Simulation summary

DFT-PBE run on NaAlGe in P4/nmm, no. 129 finished: net spin moment = 0.00 μB/atom